Simulation summary

Crystal & Symmetry & Case & Method & Result \\
\hline
Sc$_2$LuAlO$_6$ & #146 & - & GGA-PBE & mean electron effective mass 1.98 electron masses \\
Ca$_5$CdO$_6$ & #8 & +1.5% uniaxial strain along [100] & PBE0+D4 & computed band gap 4.51 eV \\